Computed values

compound	space group	theory	DOS at the Fermi level [per eV per atom]
VIrBe	Pnma	DFT (r2SCAN)	0.545
PaGe₂Si	P4/mmm	DFT (r2SCAN)	0.596
Ti2ReFe	Fm-3m	DFT (r2SCAN)	0.53
Ca2Mn2SbAs3	Imm2	r2SCAN+rVV10	0.053
KNi₂As₂	I4/mmm	DFT (r2SCAN)	0.525
Ni₉O₁₀	C2/m	r2SCAN+U	0.23
CsCr₂F₆	Imma	r2SCAN+rVV10	0.324
SiP₂	P4̄2m	r2SCAN+rVV10	0.156
Sr2Pd	Pnma	DFT (r2SCAN)	0.377
LuPtGe	Pnma	DFT (r2SCAN)	0.344
ZrVW	Cmcm	DFT (PBE)	1.10